| formula | symmetry | system | method | maximum local spin moment [Bohr magnetons] | maximum absolute local orbital moment [Bohr magnetons] |
|---|---|---|---|---|---|
| Eu2H3Cl | P-3m1 | +2.4% biaxial strain in the (0001) plane, other dimensions held | PBEsol+SOC | 6.591 | 0.109 |